{"formula": "GaEt3 adsorbed on bare rutile TiO2(110)", "case": "0.87 intact molecules per nm²", "xc": "r²SCAN+rVV10", "remark": "at best metastable, as a reacted form is lower in r2SCAN+rVV10", "Bader net charge on the adsorbed molecule or its fragments [e]": 0.06, "vacuum energy level shift on adsorption [eV]": -0.13}
{"formula": "bare Ru(0001) slab", "case": "surface Ru atom (bonded to 9 Ru, and to N of the adsorbate; 0.2 Å above the adsorbate-free surface's top heavy atom) beside intact adsorbed Hf(NEt2)4, at a coverage of 0.63/nm²", "xc": "r²SCAN on r²SCAN+rVV10 geometries", "ground-state Bader charge of Ru [e]": 0.02, "Bader charge of Ru with the core hole (hole charge included) [e]": -0.24}
{"formula": "CO on the (2×2) reconstruction of GaAs(100) with mixed As-S dimers on top", "case": "0.78 intact molecules per nm²", "xc": "r²SCAN+rVV10", "remark": "a bond of the surface opens", "Bader net charge on the adsorbed molecule or its fragments [e]": -0.29, "vacuum energy level shift on adsorption [eV]": -0.03}
{"formula": "zinc-blende SiGe", "sg": "F-43m", "case": "boron substitutional on silicon next to an antimony substitutional on silicon, ordered alloy, q = 0", "xc": "DFT (r2SCAN)", "remark": "such values missed their lab check; one k-point can split like atoms by about 0.3 eV", "Si 2p ΔBE (initial state, defective minus perfect crystal, 4-atom average at 5.1 Å from the defect center) [eV]": -0.10, "Si 2p binding energy shift relative to defect-free bulk in the initial-state approximation (single atom 5.8 Å from the defect centre) [eV]": -0.12, "Si 2p binding energy shift relative to defect-free bulk in the initial-state approximation (single atom 6.0 Å from the defect centre) [eV]": 0.12}
{"formula": "MgZn7Se8", "sg": "F-43m", "case": "interstitial phosphorus, alloy with ordered site occupancies", "xc": "DFT (r2SCAN)", "remark": "the spin is unsure; a lower state may be missing", "no. of unpaired e⁻ (charge +1)": 0.0, "no. of unpaired e⁻ (charge 0)": 1, "no. of unpaired e⁻ (charge -1)": 0.0, "P site-projected magnetic moment inside the PAW augmentation sphere, defect charge 0 [μB]": 0.20}
{"formula": "titanium disilicide", "sg": "Cmcm", "case": "interstitial nitrogen (N_i) diffusion, fastest direction: [001]", "xc": "r²SCAN + harmonic transition-state theory", "remark": "not checked against measurements; an unconverged hop may be higher", "log10 of the diffusion coefficient in m²/s at 100 °C": -20.8, "log10 of the diffusion coefficient in m²/s at 400 °C": -14.1, "log10 of the diffusion coefficient in m²/s at 800 °C": -11.0, "activation energy for diffusion from the Arrhenius slope at 400 °C [eV]": 1.11, "base-10 logarithm of the Arrhenius prefactor for diffusion in m²/s at 400 °C": -5.8}
{"formula": "W(110) with 21.2 × 10¹⁴ F atoms/cm² adsorbed onto its 0.5 ML (2×1) phase of threefold-hollow O", "case": "removal of one surface atom as WF5(g), lateral cell area of 1.13 nm²", "xc": "r²SCAN+rVV10", "remark": "not checked against measurements; a rebuilt layer, which a real surface needn't reach; an upper bound", "lowest-energy removal cost among the sites examined, any ligands taken off the surface [eV]": 2.47}
{"formula": "short-circuited Ru(0001)/Pca2_1-ZrO2(111)/Ru(0001) heterostructure", "case": "6 cation planes thick, hcp Ru strained to fit the film, abrupt single-domain model, polarization counted from cubic fluorite, with 1/2 O added and 1/2 H added for each outermost cation at its top interface, polarized away from the top interface", "xc": "PBEsol on r²SCAN+rVV10 geometries", "remark": "not checked against measurements", "out-of-plane internal field E_int in the film (positive if parallel to the polarization) [MV/cm]": -0.3}